Within MACE-MPA-0 (machine-learned potential), ReNi4Pd2Zn (P-4m2) is found to have a second-order elastic constant C44 of 99.73 GPa, a VRH Poisson's ratio of 0.307, a polycrystalline longitudinal elastic wave velocity v_l of 5.133 km s⁻¹, a transverse acoustic velocity v_T in polycrystalline form of 2.710 km s⁻¹ and a Debye temperature from elastic wave velocities of 384.8 K.
Ga5N4As (R3m) was studied in PET-MAD-S 1.6 (machine-learned potential), where its second-order elastic constant C44 equals 69.01 GPa, its VRH Poisson's ratio equals 0.289, its empirical-model Hv equals 10.86 GPa, its polycrystalline longitudinal elastic wave velocity v_l equals 6.327 km s⁻¹, its transverse acoustic velocity v_T in polycrystalline form equals 3.448 km s⁻¹ and its Debye temperature from elastic wave velocities equals 484.9 K.
TaVGe (P-62m) was studied in PET-OMat-S (machine-learned potential), where its second-order elastic constant C44 equals 115.5 GPa, its VRH Poisson's ratio equals 0.319, its polycrystalline longitudinal elastic wave velocity v_l equals 5.224 km s⁻¹, its transverse acoustic velocity v_T in polycrystalline form equals 2.694 km s⁻¹ and its Debye temperature from elastic wave velocities equals 360.7 K.
Within PET-OMat-S (machine-learned potential), NbW4 (I4/m) is found to have a second-order elastic constant C44 of 96.45 GPa, a VRH Poisson's ratio of 0.320, a polycrystalline longitudinal elastic wave velocity v_l of 4.992 km s⁻¹, a transverse acoustic velocity v_T in polycrystalline form of 2.570 km s⁻¹ and a Debye temperature from elastic wave velocities of 336.3 K.
Within PET-OMAD-S (machine-learned potential), In5PAs4 (R-3m) is found to have a second-order elastic constant C44 of 46.56 GPa, a VRH Poisson's ratio of 0.323, a polycrystalline longitudinal elastic wave velocity v_l of 3.915 km s⁻¹, a transverse acoustic velocity v_T in polycrystalline form of 2.000 km s⁻¹ and a Debye temperature from elastic wave velocities of 237.5 K.
AlNiO3 (R3c) (on the lattice of TiNiO3) was studied in MACE-MPA-0 (machine-learned potential), where its second-order elastic constant C44 equals 24.54 GPa, its VRH Poisson's ratio equals 0.329, its polycrystalline longitudinal elastic wave velocity v_l equals 6.169 km s⁻¹, its transverse acoustic velocity v_T in polycrystalline form equals 3.117 km s⁻¹ and its Debye temperature from elastic wave velocities equals 475.5 K.
Within hybrid DFT (HSE06), NbMnNiAl (F-43m) (remark: doubtful: a missing or small moment may come from starting with too little spin, or none) is found to have a second-order elastic constant C44 of 134.4 GPa.
TlBr2I (P6_3/mmc) was studied in DFT-PBEsol, where its second-order elastic constant C44 equals -0.48 GPa.
Within SevenNet-0 (machine-learned potential), Y3CoAl3Si2 (P-62m) is found to have a second-order elastic constant C44 of 36.88 GPa, a VRH Poisson's ratio of 0.353, a polycrystalline longitudinal elastic wave velocity v_l of 5.247 km s⁻¹, a transverse acoustic velocity v_T in polycrystalline form of 2.503 km s⁻¹ and a Debye temperature from elastic wave velocities of 313.6 K.
Within PET-MAD-S 1.6 (machine-learned potential), thallium hexafluoroantimonate (R-3m) (started as C2/m) is found to have a second-order elastic constant C44 of 5.21 GPa, a total-energy difference E − E_R-3m of 0.01 meV/atom, a VRH Poisson's ratio of 0.301, a polycrystalline longitudinal elastic wave velocity v_l of 2.424 km s⁻¹, a transverse acoustic velocity v_T in polycrystalline form of 1.293 km s⁻¹ and a Debye temperature from elastic wave velocities of 167.7 K.
Within MACE-MPA-0 (machine-learned potential), Nb2Si3C5 (I-4m2) is found to have a second-order elastic constant C44 of 56.99 GPa, a VRH Poisson's ratio of 0.346, a polycrystalline longitudinal elastic wave velocity v_l of 7.631 km s⁻¹, a transverse acoustic velocity v_T in polycrystalline form of 3.703 km s⁻¹ and a Debye temperature from elastic wave velocities of 542.9 K.
Within SevenNet-l3i5 (machine-learned potential), ZrScCu (P4/nmm) is found to have a second-order elastic constant C44 of 36.60 GPa, a VRH Poisson's ratio of 0.331, a polycrystalline longitudinal elastic wave velocity v_l of 4.589 km s⁻¹, a transverse acoustic velocity v_T in polycrystalline form of 2.304 km s⁻¹ and a Debye temperature from elastic wave velocities of 285.7 K.